DFT results

With r²SCAN, we obtain for the (041) facet of Rh$_{5}$Si$_{3}$ (Pbam) a specific surface energy of 1.97 J m⁻². Calculations on the (211) facet of zincblende Ge$_{0.5}$Si$_{0.5}$ with r²SCAN (remark: may be polar) yield a specific surface energy of 1.40 J m⁻². With r²SCAN, we obtain for the (100) facet of Cu$_{6}$AlSi (Pmm2) a specific surface energy of 1.49 J m⁻². Calculations on the (110) facet of Y$_{4}$Sb$_{3}$O$_{12}$(AsO$_{4}$) (C2) with r²SCAN yield a specific surface energy of 1.29 J m⁻². Calculations on the (100) facet of Re$_{2}$BeB$_{2}$ (P4/mbm) with r²SCAN yield a specific surface energy of 2.93 J m⁻². With r2SCAN+rVV10, we obtain for the (11-20) surface of LiBe3NOF8 (R3) a specific surface energy of 0.29 J m⁻². With r²SCAN, we obtain for the (210) facet of Au$_{2}$Hg$_{3}$ (P4$_{1}$32) (terminated at a different atomic plane) (remark: perhaps lowered by a distortion) a specific surface energy of 0.20 J m⁻². Calculations on the (110) facet of Lu$_{4}$C$_{3}$ (I$\bar{4}$3d) with r²SCAN yield a specific surface energy of 1.97 J m⁻².